DFT results

crystal & symmetry & system & functional & remark & result \\
\hline
zincblende gallium monoarsenide & - & Ge on the As site, defect charge of -1 & DFT-r2SCAN & - & average Bader charge of 4 Ga atoms 2.4 Å from the defect center 0.55 e; average Bader charge of 11 As atoms 4.0 Å from the defect center -0.67 e \\
monoclinic gallia & - & Ti on the Ga site, charge +1, on the Ga site with 6 O at 1.94 to 2.08 Å, atom: Ga with 4 O at 1.82 to 1.87 Å, 3.3 Å from the defect & DFT-r2SCAN & - & QTAIM atomic charge of Ga in the ground state 1.92 e; Ga Bader charge variation ΔQ with respect to the perfect lattice 0.01 e \\
clean amorphous InGaZnO4 surface & - & surface Ga atom (bonded to 4 O, and to O of the adsorbate; 1.9 Å below the adsorbate-free surface's top heavy atom) beside intact adsorbed Si(OEt)4, coverage 0.86 × 10¹⁴ cm⁻² & r2SCAN on r2SCAN+rVV10 geometries & one small patch, and a learned potential made the glass; at best metastable, as a reacted form is lower & atoms-in-molecules (AIM) charge on Ga in the ground state 1.91 e; Ga Bader charge (core-hole state, incl. hole charge) 2.28 e \\
wurtzite GaN & P63mc & Mg on Ga's site next to a vacancy of N, charge 0, atom: Ga with 3 N at 1.95 Å, 1.9 Å from the defect & DFT-r2SCAN & the vacancy's electrons may be shared out unevenly & QTAIM atomic charge of Ga in the ground state 1.16 e; Ga Bader charge variation ΔQ with respect to the perfect lattice -0.45 e \\
zinc-blende GaP & F-43m & interstitial Ga, charge +1, atom: Ga with 4 Ga at 2.57 Å and 6 P at 2.75 to 2.76 Å, part of the defect & DFT-r2SCAN & - & QTAIM atomic charge of Ga in the ground state 0.40 e; Ga Bader charge variation ΔQ with respect to the perfect lattice -0.40 e \\
nickel monoaluminide & Pm-3m & Ga_Al at the (112) APB, 1/2[11-1] translation across the fault plane & DFT-r2SCAN & - & Bader charge of Ga at the site nearest the fault plane -0.12 e; distance between gallium and its closest atom, for Ga on the site nearest the fault plane 2.419 Å; gallium Bader net charge away from the fault (bulk-like site) 0.18 e; shortest bond length of Ga in the bulk-like region away from the fault 2.482 Å; defect relaxation volume away from the fault, in the bulk-like region 0.3 Å^3 \\
α-cristobalite SiO2(101) with 4.9 Q³ silanols/nm² & - & Ga atom (bonded to 3 N, and to O of the surface) of intact adsorbed Ga(NMe2)3, coverage 0.61 × 10¹⁴ cm⁻² & r2SCAN on r2SCAN+rVV10 geometries & at best metastable, as a reacted form is lower & atoms-in-molecules (AIM) charge on Ga in the ground state 1.68 e; Ga Bader charge (core-hole state, incl. hole charge) 1.99 e; adsorbate's uptake of Bader electrons in response to core ionisation (overstates the charge transfer) 0.14 \\